{"compound": "NiFe4", "space_group": "C2/m", "method": "DFT-PBEsol", "E_f [eV per atom]": 0.03}
{"compound": "HfTaS2Te2", "space_group": "P2/m", "system": "sheet, 1 layer", "method": "optB86b-vdW", "remark": "doubtful: it includes the strain energy of another functional's geometry", "E_f [eV per atom]": -0.87}
{"compound": "MoSi2-type ZnTi2", "space_group": "I4/mmm", "method": "MACE-MPA-0 (machine-learned potential)", "remark": "doubtful: it relaxed to a cell whose proportions differ from the given one's by over 8%", "E_f [eV per atom]": -0.16}
{"compound": "ordered PtS0.5Se1.5", "space_group": "P2/m", "method": "rev-vdW-DF2", "E_f [eV per atom]": -0.40}
{"compound": "GaIn2Sc2Y2N7", "space_group": "Imm2", "method": "DFT-PBE", "remark": "doubtful: it includes the strain energy of another functional's geometry", "E_f [eV per atom]": -0.87}
{"compound": "In5PAsSb3", "space_group": "R3m", "method": "MACE-MPA-0 (machine-learned potential)", "E_f [eV per atom]": -0.13}
{"compound": "Co3IrC", "space_group": "Pm-3m", "method": "DFT (LDA)", "remark": "doubtful", "E_f [eV per atom]": 0.26}
{"compound": "tin diselenide (SnSe2)", "space_group": "Fd-3m", "experiment": "SnSe2 (P-3m1): formation enthalpy -125 kJ/mol (298 K)", "method": "PET-MAD-S 1.6 (machine-learned potential)", "E_f [eV per atom]": -0.42}
{"compound": "rock-salt barium oxide", "experiment": "formation enthalpy -548 kJ/mol (298.15 K)", "method": "SevenNet-l3i5 (machine-learned potential)", "E_f [eV per atom]": -2.51}
{"compound": "VZrSi2", "space_group": "Pmn2_1", "method": "PET-OMat-S (machine-learned potential)", "E_f [eV per atom]": -0.64}
{"compound": "ordered Mg0.5Cd0.5GeAs2", "space_group": "I-4", "method": "SevenNet-0+D3(BJ) (machine-learned potential)", "E_f [eV per atom]": -0.15}
{"compound": "NbTaO5", "space_group": "Pmc2_1", "method": "DFT-PBE", "E_f [eV per atom]": -2.70}